Within r²SCAN, Cd4ZnS4Te (space group C2) is found to have a cell parameter a of 5.920 Å, a cell parameter along the b axis of 29.54 Å, a unit cell dimension c of 4.186 Å, a density of 4.945 g/cm^3, a mean NN distance of 2.529 Å and an average nearest-neighbor distance around S (CN = 4) of 2.514 Å.
Within r²SCAN, a titanium-on-vanadium substitution (site 3 of 3) in Al2V3HfC2 (space group P3m1) (1 in every 12 substituted) is found to have a cell parameter a of 2.988 Å, a unit cell dimension c of 13.52 Å, an average distance from the dopant site to its 3 nearest neighbors of 2.094 Å and a volumetric strain based on volume per atom of 0.830 %.
A hafnium-on-titanium substitution (site 1 of 8) in TaTi2 (space group P2_1/m) (1 in every 32 substituted) was studied in r²SCAN (remark: doubtful: the cells may differ in a second way, such as a distortion that only some of them made, so their differences needn't come from the stated change), where its cell parameter a equals 8.469 Å, its cell parameter along the b axis equals 4.538 Å, its unit cell dimension c equals 11.55 Å, its average distance from the dopant site to its 14 nearest neighbors equals 3.064 Å and its volumetric strain based on volume per atom equals 0.437 %.
Within r²SCAN, Al5Cu (space group P-3m1) is found to have a cell parameter a of 2.806 Å and a unit cell dimension c of 13.25 Å.
Within r²SCAN, Zn6CoIr (space group Pmm2) is found to have a cell parameter a of 4.215 Å, a cell parameter along the b axis of 5.229 Å and a unit cell dimension c of 4.752 Å.
A hafnium-on-yttrium substitution in delafossite CuYO2 (space group R-3m) (1 in every 7 substituted) was studied in r²SCAN, where its cell parameter a equals 3.509 Å, its unit cell dimension c equals 16.90 Å, its average distance from the dopant site to its 6 nearest neighbors equals 2.112 Å and its volumetric strain based on volume per atom equals -1.905 %.
Within r²SCAN, Ga6Zr9HfO2 (space group Amm2) (small pair separation) is found to have a cell parameter a of 11.40 Å, a cell parameter along the b axis of 13.91 Å, a unit cell dimension c of 8.029 Å and a shortest Hf···Hf pair distance d_min of 3.263 Å.
Within r²SCAN+D3(BJ), ZrHf3S7Se (space group Pm) is found to have a cell parameter a of 6.333 Å, a cell parameter along the b axis of 3.659 Å and a unit cell dimension c of 11.85 Å.
In experiments on UB2 (P6/mmm), a = 3.136, c = 3.988 Å (AlB2 type) and the density is 12.7 g/cm³ (298 K). Within r²SCAN, AlB2-type uranium diboride is found to have a cell parameter a of 3.077 Å, a unit cell dimension c of 4.022 Å, a density of 13.07 g/cm^3, a mean NN distance of 2.079 Å and a minimum interatomic distance of 1.777 Å.
A silicon-on-nickel substitution in rhombohedral NiLaO3 (1 in every 8 substituted) was studied in r²SCAN, where its cell parameter a equals 5.452 Å, its unit cell dimension c equals 13.08 Å, its average distance from the dopant site to its 6 nearest neighbors equals 1.801 Å and its volumetric strain based on volume per atom equals 0.919 %.
Experimentally, Sr2SnO4 (I4/mmm) has a = 4.037, c = 12.53 Å (K2MgF4 type). Ruddlesden-Popper distrontium stannate (space group I4/mmm) was studied in HSE, where its cell parameter a equals 4.059 Å, its unit cell dimension c equals 12.61 Å, its density equals 5.720 g/cm^3, its mean NN distance equals 2.144 Å and its average nearest-neighbor distance around Sr (CN = 9) equals 2.765 Å.
Within r²SCAN, In5NP4 (space group I-4) is found to have a cell parameter a of 9.028 Å and a unit cell dimension c of 5.721 Å.
Ni substituting for Al in LaGa6Al (space group P4/mmm) (1 in 4) was studied in r²SCAN, where its cell parameter a equals 4.569 Å, its unit cell dimension c equals 7.472 Å, its average distance from the dopant site to its 8 nearest neighbors equals 2.474 Å and its volumetric strain based on volume per atom equals -2.344 %.
Within r²SCAN, a cadmium-on-calcium substitution in CoFeCaC2 (space group I-4m2) (1 in every 5 substituted) is found to have a cell parameter a of 3.404 Å, a unit cell dimension c of 9.835 Å, an average distance from the dopant site to its 22 nearest neighbors of 3.051 Å and a volumetric strain based on volume per atom of -0.910 %.
Within r²SCAN, AlGaBAs3 (space group Imm2) is found to have a cell parameter a of 3.768 Å, a cell parameter along the b axis of 3.784 Å and a unit cell dimension c of 16.51 Å.
Cu3MoTi4 (space group P4/mmm) was studied in r²SCAN, where its cell parameter a equals 3.136 Å and its unit cell dimension c equals 12.01 Å.